{"compound": "S3 Se3 Ti2 Zr1", "space_group": "R3, No. 146", "method": "rev-vdW-DF2", "average DOS within approximately ±0.4 eV of the Fermi level [states/eV per atom]": 0.293}
{"compound": "Nb2V3Al", "space_group": "R-3m", "system": "Hf substituting for V, 1 in 12", "method": "LDA", "average DOS within approximately ±0.4 eV of the Fermi level [states/eV per atom]": 1.048}
{"compound": "Y3RhSi3", "space_group": "P-1", "method": "r2SCAN", "average DOS within approximately ±0.4 eV of the Fermi level [states/eV per atom]": 0.549}
{"compound": "Al1 In2 Sb3", "space_group": "Pmmn, No. 59", "system": "neutral interstitial Al (Al_i), 24-atom cell", "method": "LDA", "average DOS within approximately ±0.4 eV of the Fermi level [states/eV per atom]": 0.377}
{"compound": "mitrofanovite Pt3Te4", "system": "Lu at the Pt position (Lu_Pt) (next to 6 Te), 1 in 21", "method": "r²SCAN+SOC", "average DOS within approximately ±0.4 eV of the Fermi level [states/eV per atom]": 0.366}
{"compound": "C2 Hf3 Si1", "space_group": "P6_3/mmc, No. 194", "method": "r2SCAN", "average DOS within approximately ±0.4 eV of the Fermi level [states/eV per atom]": 0.260}
{"compound": "Al8 Mo3", "space_group": "C2/m, No. 12", "system": "Li at the Al position (Li_Al) (site 4 of 4), 1 in 24", "method": "r2SCAN", "average DOS within approximately ±0.4 eV of the Fermi level [states/eV per atom]": 0.281}
{"compound": "Mo2 N1 Nb2 O9", "space_group": "Imma, No. 74", "system": "far pair", "method": "PBEsol", "average DOS within approximately ±0.4 eV of the Fermi level [states/eV per atom]": 0.186, "defect–defect interaction energy (negative if attractive) [eV]": -0.136}
{"compound": "Ag2Sn", "space_group": "P-62m", "method": "r²SCAN+rVV10", "average DOS within approximately ±0.4 eV of the Fermi level [states/eV per atom]": 0.291}
{"compound": "C1 N7 Nb3 Ti5", "space_group": "Cm, No. 8", "method": "TM", "average DOS within approximately ±0.4 eV of the Fermi level [states/eV per atom]": 0.410}
{"compound": "Pb2 Pd1", "space_group": "I4/mcm, No. 140", "method": "LDA", "average DOS within approximately ±0.4 eV of the Fermi level [states/eV per atom]": 0.443}
{"compound": "Al4 Co2 Ni1 Ru1", "space_group": "P4/mmm, No. 123", "system": "neutral Al vacancy defect (Vac_Al), 32-atom cell", "method": "HSE06", "remark": "doubtful: the average over energy may be far from the value at the Fermi level itself, and can even change the other way", "average DOS within approximately ±0.4 eV of the Fermi level [states/eV per atom]": 0.246}
{"compound": "Ca1 Ni8 Y3", "space_group": "Cm, No. 8", "system": "Fe at the Ni position (Fe_Ni) (site 3 of 4), 1 in 24", "method": "LDA", "average DOS within approximately ±0.4 eV of the Fermi level [states/eV per atom]": 0.788, "spin polarization P close to the Fermi level [%]": -10.71, "cell spin magnetic moment [μB]": 3.174, "maximum local spin moment [μB]": 2.471}
{"compound": "Au3 Cu1 Sn4", "space_group": "P-3m1, No. 164", "system": "Bi at the Sn position (Bi_Sn) (site 1 of 4), 1 in 24", "method": "r2SCAN", "average DOS within approximately ±0.4 eV of the Fermi level [states/eV per atom]": 0.344}
{"compound": "Ga1 Ir4 Ti1 Zn2", "space_group": "P4/mmm, No. 123", "system": "Zr at the Ti position (Zr_Ti), 1 in 4", "method": "PBEsol", "average DOS within approximately ±0.4 eV of the Fermi level [states/eV per atom]": 0.208}
{"compound": "Mg1 Te5 Y4", "space_group": "I4/m, No. 87", "system": "neutral B interstitial (B_i), 30-atom cell", "method": "HSE06", "average DOS within approximately ±0.4 eV of the Fermi level [states/eV per atom]": 0.361}
{"compound": "Mo3 Nb5", "space_group": "P4/mmm, No. 123", "system": "neutral Mo vacancy defect (Vac_Mo) (site 2 of 2), 32-atom cell", "method": "PBEsol", "average DOS within approximately ±0.4 eV of the Fermi level [states/eV per atom]": 0.870}
{"compound": "Ni5 Rh3", "space_group": "I-4m2, No. 119", "system": "neutral Rh vacancy defect (Vac_Rh) (next to 10 Ni and 2 Rh), 32-atom cell", "method": "r2SCAN", "average DOS within approximately ±0.4 eV of the Fermi level [states/eV per atom]": 1.072, "spin polarization P close to the Fermi level [%]": -53.13, "cell spin magnetic moment [μB]": 29, "maximum local spin moment [μB]": 1.072}
{"compound": "Mg5 Pt1 Rh2", "space_group": "Pbam, No. 55", "method": "MS-B86bl", "average DOS within approximately ±0.4 eV of the Fermi level [states/eV per atom]": 0.396}
{"compound": "S7 Se1 Sn2 W2", "space_group": "Cm, No. 8", "system": "neutral Se-on-Sn antisite defect (Se_Sn) (next to 5 S and 1 Se), 36-atom cell", "method": "HSE06", "average DOS within approximately ±0.4 eV of the Fermi level [states/eV per atom]": 0.199}
{"compound": "Ge2 Hf1 Ta2 Ti1", "space_group": "I4mm, No. 107", "method": "LDA", "average DOS within approximately ±0.4 eV of the Fermi level [states/eV per atom]": 0.567}
{"compound": "Hf2Nb2Ta3TiC8", "space_group": "P1", "method": "r2SCAN", "average DOS within approximately ±0.4 eV of the Fermi level [states/eV per atom]": 0.291, "formation energy referenced to the C2/m phases of HfNbTi2C4 and HfNbTa2C4 [meV per atom]": -12.74}
{"compound": "LiCu2Si", "space_group": "Fm-3m", "system": "Fe substituting for Cu, 1 in 16", "method": "PBEsol", "average DOS within approximately ±0.4 eV of the Fermi level [states/eV per atom]": 0.261, "spin polarization P close to the Fermi level [%]": -6.04, "maximum local spin moment [μB]": 1.576}
{"compound": "ScCuZnAl", "space_group": "F-43m", "system": "Ti substituting for Sc, 1 in 8", "method": "r2SCAN", "average DOS within approximately ±0.4 eV of the Fermi level [states/eV per atom]": 0.303}
{"compound": "Cu2 Ga1 Ni5", "space_group": "I4/mmm, No. 139", "method": "r²SCAN+rVV10", "average DOS within approximately ±0.4 eV of the Fermi level [states/eV per atom]": 0.711, "spin polarization P close to the Fermi level [%]": -42.43, "maximum local spin moment [μB]": 0.552}
{"compound": "Ga1 Pd1 Zr2", "space_group": "P4/mmm, No. 123", "system": "Al at the Ga position (Al_Ga), 12.5% Al", "method": "r²SCAN-L", "average DOS within approximately ±0.4 eV of the Fermi level [states/eV per atom]": 0.781}
{"compound": "Ag3 Au1 Bi2 In2 Sn2", "space_group": "P3m1, No. 156", "method": "vdW-DF3-opt2", "average DOS within approximately ±0.4 eV of the Fermi level [states/eV per atom]": 0.417}
{"compound": "Ag1 La8 Rh5", "space_group": "I-4, No. 82", "system": "Ir at the Rh position (Ir_Rh) (site 2 of 2), 1 in 10", "method": "HSE06", "average DOS within approximately ±0.4 eV of the Fermi level [states/eV per atom]": 0.462}
{"compound": "H16 Mg7 Ti1", "space_group": "Fm-3m, No. 225", "system": "neutral interstitial Mg (Mg_i), 24-atom cell", "method": "rev-vdW-DF2", "average DOS within approximately ±0.4 eV of the Fermi level [states/eV per atom]": 0.099, "cell spin magnetic moment [μB]": 0.031, "maximum local spin moment [μB]": 0.024}
{"compound": "Mo3Ir", "space_group": "Pm-3n", "method": "r²SCAN+SOC", "average DOS within approximately ±0.4 eV of the Fermi level [states/eV per atom]": 1.049}
{"compound": "Ga4N3P", "space_group": "R3m", "system": "neutral P vacancy, 32-atom cell", "method": "PBEsol", "average DOS within approximately ±0.4 eV of the Fermi level [states/eV per atom]": 0.146}
{"compound": "PdCu2Au2", "space_group": "C2/m", "method": "r2SCAN", "average DOS within approximately ±0.4 eV of the Fermi level [states/eV per atom]": 0.310}